Calculated properties

| Compound | Space group | Case | Method | Remark | Result |
|---|---|---|---|---|---|
| Ir$_3$RhAl$_4$ | I4/mmm, tetragonal | point defect Zn$_{\mathrm{Al}}$, 1-in-16 replacement | r²SCAN | - | substitution energy 0.92 eV |
| BaCaMgZn | F$\bar{4}$3m, cubic | point defect C$_{\mathrm{i}}^{0}$, 32 atoms per supercell | GGA-PBEsol | - | density of states within about 0.4 eV of the Fermi energy 0.811 states/eV per atom |
| ZrAgAl | Cmcm, orthorhombic | (001) facet, 10.8-Å-thick slab | r²SCAN | - | nearest-neighbor distance averaged over all atoms 2.720 Å; slab thickness between the outermost nuclei 8.986 Å; minimum distance between any two atoms 2.573 Å |
| Pd3In | Pm-3m | Bi substituting for In, 1 in 8 | mBEEF | doubtful: it includes the strain energy of another functional's geometry | substitution energy 0.47 eV |
| zinc dioxide | Pa$\bar{3}$, cubic | point defect Mg$_{\mathrm{Zn}}$, 1-in-16 replacement | optPBE-vdW | - | substitution energy -3.12 eV |
| orthorhombic SrCuO$_2$ | - | point defect Gd$_{\mathrm{Sr}}$, 1-in-8 replacement | r²SCAN | - | density of states within about 0.4 eV of the Fermi energy 0.227 states/eV per atom; spin polarisation in the vicinity of the Fermi level -3.26 %; cell spin magnetic moment 6.96 Bohr magnetons; maximum local spin moment 6.755 Bohr magnetons |
| PtAg$_8$ | I4/mmm, tetragonal | - | r²SCAN | - | density of states within about 0.4 eV of the Fermi energy 0.248 states/eV per atom |
| Y$_6$NiBr$_{10}$ | P$\bar{1}$, triclinic | point defect Te$_{\mathrm{Br}}$ (site 4 of 5), 1-in-20 replacement | r²SCAN | - | substitution energy 1.64 eV |
| MnFeGe | Pmmn | (010) surface, 7.5 Å film | DFT-LDA | doubtful: it includes the strain energy of another functional's geometry | γ$_{surf}$ 2.54 J/m² |
| Co$_3$In$_2$O$_8$ | C2/m, monoclinic | (110) facet, 9.9-Å-thick slab | GGA-PBEsol | - | density of states within about 0.2 eV of the Fermi energy 0.546 states/eV per atom; spin polarisation in the vicinity of the Fermi level -69.72 %; maximum local spin moment 1.633 Bohr magnetons |
| TaNb$_2$N$_3$ | P$\bar{3}$m1, trigonal | point defect C$_{\mathrm{N}}$ (site 4 of 4), 1-in-24 replacement | r²SCAN | - | a 2.968 Å; cell parameter along the c axis 16.75 Å; average bond length at the dopant site (6 nearest neighbors) 2.197 Å; relative change in mean atomic volume 0.139 % |
| CaCuF$_5$ | C2/c, monoclinic | - | WC | not the ground state; doubtful: the moment doesn't fit the electron count, so bands are partly filled on this k-mesh | maximum local spin moment 0.686 Bohr magnetons |
| Mg$_5$Zr$_4$ | I4/mmm, tetragonal | (110) facet, 13.9-Å-thick slab | WC | - | work function φ 3.05 eV |
| B2 IrAl | Pm$\bar{3}$m, cubic | point defect As$_{\mathrm{Ir}}$, 1-in-16 replacement | BLYP | - | density of states within about 0.4 eV of the Fermi energy 0.316 states/eV per atom |
| Cu$_2$ZnHfS$_4$ | P$\bar{4}$2m, tetragonal | - | GGA-PBEsol | - | compression modulus 85 GPa |
| CaY$_2$O$_2$ | I4/mmm, tetragonal | (100) facet, 7.8-Å-thick slab | r²SCAN | - | computed VBM–CBM gap 0.00 eV |
| Hf$_5$TiN$_5$ | C2/m, monoclinic | (100) facet, 9.4-Å-thick slab | HSE | doubtful: it includes the strain energy of another functional's geometry | γ$_{surf}$ 2.94 J/m² |
| Mg$_8$Ru$_4$AlIn$_3$ | Imm2, orthorhombic | - | r²SCAN | - | density of states within about 0.4 eV of the Fermi energy 0.520 states/eV per atom; enthalpy of mixing ΔH$_{mix}$ from the P63/mmc end members Mg$_2$RuIn and Mg$_2$RuAl 6.948 meV per atom |
| CdSiPAs | I2$_1$2$_1$2$_1$, orthorhombic | point defect Ga$_{\mathrm{Si}}$, 1-in-10 replacement | AK13 | - | computed max. energy gap near E$_F$ 2.114 eV; computed energy gap between occupied and unoccupied states 0.000 eV |
| LaCuO$_3$ | Pbcm, orthorhombic | (110) facet, 7.6-Å-thick slab | r²SCAN | - | computed minimum direct band gap 0.787 eV |
| MoWFe6Si4 | I4/mmm | - | SevenNet-l3i5 (machine-learned potential) | - | v$_t$ (polycrystal) 2.955 km s⁻¹; Debye characteristic temperature from elastic data 434.3 K |
| Ge$_2$Si | P$\bar{3}$m1, trigonal | point defect C$_{\mathrm{Si}}$ (next to 3 Ge and 1 Si), 1-in-12 replacement | HSE | - | computed max. energy gap near E$_F$ 0.527 eV; computed energy gap between occupied and unoccupied states 0.527 eV |
| TiPd$_4$ | I4/m, tetragonal | (110) facet, 8.7-Å-thick slab | r2SCAN+SOC | - | γ$_{surf}$ 1.76 J/m² |
| Ca$_2$MgRh$_4$As$_3$ | P$\bar{4}$m2, tetragonal | point defect Si$_{\mathrm{As}}$ (4-fold site), 1-in-12 replacement | rev-vdW-DF2 | doubtful: it includes the strain energy of another functional's geometry | substitution energy -0.42 eV |